Computed values

formula & symmetry & system & functional & remark & substitution energy [eV] \\
\hline
GaSc$_2$Zn & P4/mmm & aluminum atom occupying a gallium lattice site, sublattice concentration 1/8 & r2SCAN & - & 0.39 \\
Hf$_5$Si$_3$ & P6$_3$/mcm & beryllium atom occupying a silicon lattice site, sublattice concentration 1/12 & r2SCAN+SOC & doubtful: it includes the strain energy of another functional's geometry & 1.79 \\
Cd$_5$MgTe$_6$ & P$\bar{4}$m2 & selenium atom occupying a tellurium lattice site (site 1 of 3), sublattice concentration 1/12 & BLYP & doubtful: it includes the strain energy of another functional's geometry & -0.35 \\
C$_2$N$_3$Ta$_5$ & Cm & niobium atom occupying a tantalum lattice site (site 5 of 5), sublattice concentration 1/15 & HSE06 & - & 0.02 \\
Ti2AgAl3 & C2/m & Au substituting for Ag, 1 in 6 & PBEsol & - & -0.82 \\
BTe$_4$Zr$_4$ & C2/m & phosphorus atom occupying a tellurium lattice site (4-fold site), sublattice concentration 1/12 & LDA & doubtful: it includes the strain energy of another functional's geometry & 0.57 \\
AgLaPt$_4$ & F$\bar{4}$3m & gold atom occupying a silver lattice site, sublattice concentration 1/4 & r2SCAN & - & -0.01 \\
PbTe & Cmcm & chlorine atom occupying a tellurium lattice site, sublattice concentration 1/16 & PET-OMAD-S (machine-learned potential) & - & -0.77 \\
WMo2Cr & P4mm & Re substituting for W, 1 in 8 & HSE06 & - & -0.05 \\
ZnIn2Se4 & - & Ga substituting for Zn in a sheet, 1 in 4 & LDA & doubtful: it includes the strain energy of another functional's geometry & -0.48 \\
MgPd$_4$Sn$_2$ & R$\bar{3}$m & platinum atom occupying a palladium lattice site (5-fold site), sublattice concentration 1/16 & HSE06 & doubtful: it includes the strain energy of another functional's geometry & 0.11 \\
r-Al$_2$Ti & - & mercury atom occupying an aluminum lattice site (next to 6 Al and 6 Ti), sublattice concentration 1/16 & r2SCAN+SOC & doubtful: it includes the strain energy of another functional's geometry & 0.73 \\
CsO$_4$OsRb & I$\bar{4}$ & barium atom occupying a rubidium lattice site, sublattice concentration 1/4 & LDA & doubtful: it includes the strain energy of another functional's geometry & -1.95 \\
ε-Al$_8$Fe$_5$ & - & zinc atom occupying an aluminum lattice site (11-fold site), sublattice concentration 1/16 & MACE-MPA-0 (machine-learned potential) & - & 0.37 \\
CsF$_3$Na$_2$ & Immm & oxygen atom occupying a fluorine lattice site (6-fold site), sublattice concentration 1/15 & SevenNet-0 (machine-learned potential) & - & 4.17 \\
ZrO2 & Pca21 & Cu substituting for Zr, 1 in 8 & r2SCAN & - & 11.91 \\
delta-MoN & P6$_3$mc & germanium atom occupying a molybdenum lattice site (site 1 of 2), sublattice concentration 1/16 & r2SCAN & doubtful: a reported test of magnetic order or of stability may not show what is said of it & 4.48 \\
Ag$_3$Au$_3$Mg$_2$ & Immm & nickel atom occupying a gold lattice site (14-fold site), sublattice concentration 1/12 & HSE06 & - & 1.04 \\
Ca$_4$In$_3$Mg & R$\bar{3}$m & gallium atom occupying an indium lattice site (14-fold site), sublattice concentration 1/12 & rMS-RPBEl & doubtful: it includes the strain energy of another functional's geometry & 0.35 \\
AgNiTi & I4mm & aluminum atom occupying a nickel lattice site, sublattice concentration 1/9 & r2SCAN+rVV10 & - & 0.47 \\
Mg3Y4Ga & P4/mmm & Ag substituting for Mg (next to 6 Mg and 8 Y), 1 in 12 & r2SCAN & - & -0.21 \\
YCu6O8Cl & Fm-3m & Zn substituting for Cu, 1 in 12 & r2SCAN & - & -1.38 \\
chalcopyrite AgInS$_2$ & - & arsenic atom occupying an indium lattice site, sublattice concentration 1/10 & PBEsol & - & 2.06 \\
Al$_8$Ca$_3$Y & P3m1 & scandium atom occupying a calcium lattice site (next to 12 Al and 4 Ca), sublattice concentration 1/9 & HSE06 & - & -0.32 \\
InSb-IV & Cmcm & Ti substituting for In (site 1 of 2), 1 in 12 & r2SCAN & - & 0.51 \\
BaSrS2O8 & P-3m1 & Cl substituting for O (1-fold site), 1 in 24 & PBEsol & - & 2.79 \\
Ge$_3$Ti$_5$ & P6$_3$/mcm & gold atom occupying a germanium lattice site, sublattice concentration 1/12 & r2SCAN & - & 1.33 \\
AlO$_4$W & C2/m & lead atom occupying an aluminum lattice site, sublattice concentration 1/6 & r2SCAN-L & doubtful: it includes the strain energy of another functional's geometry & 7.25 \\
Ni$_6$SnY$_{12}$ & Im$\bar{3}$ & palladium atom occupying a nickel lattice site, sublattice concentration 1/12 & r2SCAN & - & -0.93 \\
Ga$_2$O$_4$Zn spinel & - & arsenic atom occupying an oxygen lattice site, sublattice concentration 1/16 & LDA & doubtful: it includes the strain energy of another functional's geometry & 7.20 \\
Al$_4$Co$_2$Ni$_3$Ti & P4mm & germanium atom occupying an aluminum lattice site (site 3 of 4), sublattice concentration 1/16 & PET-OMat-S (machine-learned potential) & - & 0.96 \\
MnPt4PdAs & P4/mmm & Cr substituting for Mn, 1 in 4 & PBEsol & - & 0.53 \\